## CaGeWO<sub>6</sub> (space group P-31c, #163), T/K = 300
r²SCAN results
heat-carrier mean free path (median): 29 nm
median v<sub>g</sub> (heat carriers): 2.8 km/s
median phonon scattering time for heat-carrying modes: 10 ps

## Zn<sub>2</sub>Sn<sub>2</sub>Sb<sub>3</sub>P (space group C2, #5), T/K = 600
r²SCAN+rVV10 results
phonon thermal conductivity: 4.7 W/(m·K)
lattice thermal conductivity κ<sub>l</sub> in the absence of isotopic disorder: 4.8 W/(m·K)
κ<sub>lat</sub> (grain size 100 nm): 2.6 W/(m·K)
lattice thermal diffusivity α<sub>L</sub>: 3.3 mm²/s
volumetric heat capacity at constant volume: 1.43 MJ/(m³ K)
heat-capacity-weighted anharmonic phonon linewidth as a percentage of frequency: 2.1

## Ag<sub>3</sub>InGa<sub>2</sub>Se<sub>6</sub> (space group I-4, #82)
r²SCAN+rVV10 and r²SCAN results
C11: 74.0 GPa
C12: 52.6 GPa
C13: 52.3 GPa
C33: 66.5 GPa
C44: 14.7 GPa
C66: 23.6 GPa

## 1T-PtS<sub>2</sub>, holes
HSE06+SOC results
600 K Seebeck coefficient when doped to 1e+18 carriers per cubic centimeter: 678 μV/K
600 K Seebeck coefficient when doped to 1e+19 carriers per cubic centimeter: 480 μV/K
600 K Seebeck coefficient when doped to 1e+20 carriers per cubic centimeter: 284 μV/K
600 K Seebeck coefficient when doped to 1e+21 carriers per cubic centimeter: 104 μV/K